The (100) surface of EuH (space group Fm-3m) was studied in r2SCAN, where its adsorption energy of whole H2 in r2SCAN equals -0.12 eV.